At the r²SCAN level, a neutral Ge vacancy (site 1 of 2) in ScGe2TaO8 (I-4m2) (24-atom cell, from the pure elements) shows a formation enthalpy of 11.23 eV. According to GGA-PBEsol, a neutral sulfur interstitial in Nb4TaSe2S2 (C2/m, monoclinic) (27-atom cell, from the pure elements) has a formation enthalpy of 2.55 eV. At the HSE level, a neutral N vacancy (site 6 of 6) in GaAl3N3P (Cm) (32-atom cell, from the pure elements) (remark: doubtful: it includes the strain energy of another functional's geometry) shows a formation enthalpy of 5.05 eV. At the SevenNet-l3i5 (machine-learned potential) level, a neutral nitrogen-site vacancy in Zr2MgN (R3m, rhombohedral) (28-atom cell, from the pure elements) shows a formation enthalpy of 3.17 eV. At the mBEEF level, a neutral cadmium-site vacancy (site 5 of 6) in ZnCd6Te7 (R3m, rhombohedral) (42-atom cell, from the pure elements) (remark: doubtful: it includes the strain energy of another functional's geometry) shows a formation enthalpy of 2.72 eV. At the r2SCAN+rVV10 level, a neutral aluminum-on-chromium antisite in AlGa2CrO6 (R3, rhombohedral) (40-atom cell, from the pure elements) shows a formation enthalpy of -2.25 eV. At the r2SCAN+D3(BJ) level, neutral oxygen in an interstitial position in V2WNbS8 (P3m1, trigonal) (36-atom cell, from the pure elements) shows a formation enthalpy of -0.05 eV. According to TM, a neutral oxygen-site vacancy in bismuth niobate (I4_1/a, tetragonal) (24-atom cell, from the pure elements) (remark: doubtful: it includes the strain energy of another functional's geometry) has a formation enthalpy of 5.04 eV. At the MACE-MPA-0 (machine-learned potential) level, a neutral calcium-site vacancy in Au4YCa3 (Im-3m, cubic) (32-atom cell, from the pure elements) shows a formation enthalpy of 1.94 eV. At the GGA-PBEsol level, a neutral nitrogen-site vacancy in RuLaNAs (P4/nmm, tetragonal) (32-atom cell, from the pure elements) shows a formation enthalpy of 1.21 eV. At the DFT-LDA level, a neutral oxygen-site vacancy (2-fold site) in Ga2CaAs2O7 (R32, rhombohedral) (36-atom cell, from the pure elements) (remark: doubtful: it includes the strain energy of another functional's geometry) shows a formation enthalpy of 3.45 eV. According to DFT-LDA, a neutral molybdenum-site vacancy in Mo2NbVO10 (P4mm, tetragonal) (28-atom cell, from the pure elements) (remark: doubtful: it includes the strain energy of another functional's geometry) has a formation enthalpy of 8.94 eV. According to r²SCAN, neutral nitrogen in an interstitial position in PdSr2Ba6 (Fm-3m, cubic) (36-atom cell, from the pure elements) (remark: doubtful: the cells may be in different spin or electronic states, so their differences needn't come from the stated change) has a formation enthalpy of -1.72 eV. At the GGA-PBEsol level, a neutral B interstitial in Mg4Au3Bi (R-3m) (32-atom cell, from the pure elements) shows a formation enthalpy of 2.23 eV. At the MACE-MPA-0 (machine-learned potential) level, a neutral P-on-Ga antisite (site 3 of 7) in Ga7AlP7As (Cm) (32-atom cell, from the pure elements) shows a formation enthalpy of 2.25 eV. At the MACE-MPA-0 (machine-learned potential) level, a neutral As-on-Sb antisite in LaYAsSb (R3m) (28-atom cell, from the pure elements) shows a formation enthalpy of -0.60 eV.